crystal & method & Pt Hirshfeld charge (first reactant) [e] & bond distance d(Si–H) (reactant 2, reacting bond) [Å] & Si-H Mayer BO (reacting bond, reactant 2) & charge on the silicon centre in the second reactant by Hirshfeld partitioning [e] \\
\hline
gas-phase reaction of Pt(CH$_{3}$)$_{2}$ with SiHCl$_{3}$ giving the oxidative-addition product PtH(SiCl$_{3}$)(CH$_{3}$)$_{2}$ & ωB97X-D3(BJ) & 0.17 & 1.47 & 0.94 & 0.35 \\